Simulation summary

Y6AlGaSe4 [C2/m], +0.5% biaxial strain in the (001) plane by PET-OMAD-S (machine-learned potential) (remark: without LO-TO splitting) -> top zone-centre optical mode 293 cm^-1
Cs2SN2 [R-3m] by BEEF-vdW (remark: without LO-TO splitting) -> top zone-centre optical mode 2252 cm^-1
InMnGaF6 [P312], +3% biaxial strain in the (0001) plane, other dimensions held by HSE06 (remark: without LO-TO splitting) -> top zone-centre optical mode 496 cm^-1
NaZnCl3 [Cmc21] by PET-MAD-S 1.6+D3(BJ) (machine-learned potential) (remark: without LO-TO splitting) -> top zone-centre optical mode 330 cm^-1